Computed values

[r2SCAN on HSE06 geometries] m-HfO2, Sc_Hf-Nb_Hf complex, charge +1, spin 1/2, about C1 symmetry, nucleus: O with 3 Hf at 2.03 to 2.16 Å, 2.83 Å from the atom with the most spin (remark: in a test radical the isotropic part was over 25% off the all-electron value): ¹⁷O A_iso = -8.68 MHz, electron–nuclear dipolar coupling constant T for ¹⁷O (A∥ = A_iso + 2T) = -9.09 MHz
[HSE] alpha-Al2O3 [R-3c], Zn on Al's site next to Zr on Al's site, charge +1, spin 1/2, about C1 symmetry, nucleus: O with 3 Al at 1.86 to 1.94 Å and 1 Zn at 2.20 Å, 2.7 Å from the atom with the most spin: ¹⁷O A_iso = -4.25 MHz, electron–nuclear dipolar coupling constant T for ¹⁷O (A∥ = A_iso + 2T) = -4.65 MHz, CQ(¹⁷O) = 2.58 MHz, asymmetry parameter η = 0.27, Voronoi spin population of the atom = 0.025 electrons, atomic s spin population ρs (PAW sphere) = 0.001 electrons
[PBEsol on HSE06 geometries] ordered Hf0.5Zr0.5O2 [Pc], N_O-La_Zr complex, polar orthorhombic phase, Hf and Zr in alternate (001) planes, charge +1, spin 1/2, on the O site with 2 Hf and 2 Zr at a mean 2.19 Å, about C1 symmetry, nucleus: O with 1 N at 1.35 Å, 1 Zr at 2.25 Å and 2 Hf at 2.33 to 2.45 Å, 1.35 Å from the atom with the most spin: ¹⁷O A_iso = -10.7 MHz, electron–nuclear dipolar coupling constant T for ¹⁷O (A∥ = A_iso + 2T) = -38.5 MHz, CQ(¹⁷O) = -10.4 MHz, Voronoi spin population of the atom = 0.229 electrons
[PBEsol on HSE06 geometries] monoclinic ZrO2 [P21/c], Ga on Zr's site, charge +2, spin 3/2, about C1 symmetry, nucleus: O with 3 Zr at 2.09 to 2.17 Å and 1 O at 2.30 Å, 5.15 Å from the atom with the most spin (remark: a lower, rearranged state exists): ¹⁷O A_iso = -10.6 MHz, electron–nuclear dipolar coupling constant T for ¹⁷O (A∥ = A_iso + 2T) = -16.0 MHz, CQ(¹⁷O) = -4.59 MHz, Voronoi spin population of the atom = 0.314 electrons
[PBEsol on HSE06 geometries] low quartz (O2Si), Hf_Si-Ge_Si complex, charge -1, spin 1/2, about C1 symmetry, nucleus: O with 1 Si at 1.61 Å, 1 Ge at 1.96 Å and 1 Hf at 2.55 Å, 1.96 Å from the atom with the most spin (remark: a lower, rearranged state exists): ¹⁷O A_iso = -123 MHz, electron–nuclear dipolar coupling constant T for ¹⁷O (A∥ = A_iso + 2T) = -23.7 MHz, CQ(¹⁷O) = 3.87 MHz, Voronoi spin population of the atom = 0.159 electrons
[HSE] MgO, Ga_Mg-F_O complex, charge +1, spin 1/2, about C4v symmetry, nucleus: O with 6 Mg at 2.07 to 2.11 Å, 4.66 Å from the atom with the most spin, mean of 4 alike (remark: this charge is never the stable one): ¹⁷O A_iso = -3.95 MHz, electron–nuclear dipolar coupling constant T for ¹⁷O (A∥ = A_iso + 2T) = -0.35 MHz, CQ(¹⁷O) = 0.13 MHz, asymmetry parameter η = 0.04, Voronoi spin population of the atom = 0.002 electrons, site-projected net spin of p character (PAW sphere) = 0.001 electrons
[DD-PBE0 on HSE06 geometries] zircon-type HfO4Si, P_Si-Al_Si complex, charge +1, spin 1/2, about Cs symmetry, nucleus: O with 1 Si at 1.63 Å and 2 Hf at 2.12 to 2.27 Å, 2.81 Å from the atom with the most spin, mean of 2 alike: ¹⁷O A_iso = -2.59 MHz, electron–nuclear dipolar coupling constant T for ¹⁷O (A∥ = A_iso + 2T) = -2.93 MHz, CQ(¹⁷O) = -2.68 MHz, Voronoi spin population of the atom = 0.014 electrons
[r2SCAN on HSE06 geometries] monoclinic Ga2O3, point defect Ir_Ga, charge +1, spin 1/2, on the Ga site with 6 O at a mean 2.00 Å, about Cs symmetry, nucleus: O with 3 Ga at 1.91 to 2.14 Å and 1 Ir at 1.99 Å, 1.99 Å from the atom with the most spin (remark: in a test radical the isotropic part was over 25% off the all-electron value): ¹⁷O A_iso = -4.52 MHz, electron–nuclear dipolar coupling constant T for ¹⁷O (A∥ = A_iso + 2T) = -5.66 MHz
[HSE] hexagonal BN, Si_B-O_N complex, at the measured lattice, charge -1, spin 1/2, about C1 symmetry, nucleus: O with 2 B at 1.39 to 1.40 Å, part of the defect, 2.37 Å from the atom with the most spin (remark: this charge is never the stable one): ¹⁷O A_iso = -80.2 MHz, electron–nuclear dipolar coupling constant T for ¹⁷O (A∥ = A_iso + 2T) = -9.43 MHz, CQ(¹⁷O) = -5.53 MHz, asymmetry parameter η = 0.66, Voronoi spin population of the atom = 0.079 electrons, atomic s spin population ρs (PAW sphere) = 0.008 electrons